DD-r²SCAN gives a pair made of an aluminum-for-silicon substitution and a carbon self-interstitial in 4H-SiC (P63mc) (in its lowest form at each charge) (remark: not checked against measurements) a defect relaxation volume in charge state -1 at EF = E_VBM of 14.4 Å3, a defect relaxation volume in charge state -1 at EF = E_CBM of 13.9 Å3, a sensitivity of the defect formation energy to biaxial tensile strain in the (001) plane, charge state -1, electron chemical potential at the VBM of -399 meV/%, a lowest slope of formation energy vs. tensile strain among defect orientations, uniaxial stress along [100], charge -1, Fermi level at the valence band maximum of -265 meV/% and a max. dE_f/dε over orientations (uniaxial stress ∥ [100], tensile ε > 0, q = -1, EF = E_VBM) of -106 meV/%.

one-shot HSE06 on r²SCAN+rVV10 orbitals and geometries gives a vacuum-separated Hf0.5Zr0.5O2 (001) slab containing 6 cation planes and constructed from the non-centrosymmetric orthorhombic structure (space group Pca2_1) (polar axis c, Hf and Zr in alternate planes, 1×2 cell, with 2 × (OH⁻ added on the positive face and H⁺ added on the negative face), doped with 1 N for O and 1 F for O per 53 Å² cell, dopants in the outermost cation layer at the polarization's negative face) (remark: not checked against measurements; sensitive to the arrangement of H; the k-mesh can miss a band edge) an ionization energy at the positive polar face of 7.63 eV, an ionization energy (IE) at the face with negative polarization charge of 7.51 eV, an electron affinity of the positive polar surface of 2.22 eV, a P− surface electron affinity of 2.10 eV and a theoretical electronic band gap (counting any surface states) of 5.41 eV.